Crystal; Space group; Method; Magnitude of the Zn quadrupole coupling constant [MHz]; Maximum zinc nuclear quadrupole resonance (NQR) frequency [MHz]; Principal EFG component Vzz at the S site [×10²¹ V/m²]; Asymmetry parameter of the electric field gradient at S; Magnitude of the S quadrupole coupling constant [MHz]; Maximum sulfur nuclear quadrupole resonance (NQR) frequency [MHz]
C₂₆H₂₄N₂O₁₀S₂Zn; P1̄, triclinic; r2SCAN+rVV10; 14.5; 4.30; -20.0; 0.40; 33.5; 17.2